DFT results

Within r²SCAN+U+rVV10, Fe3IBr7 [P1, triclinic] is found to have an electron mass (at 11° from the normal to the ab plane) of 4.8 m_e and an electron mass (at 11° from b) of 12 m_e.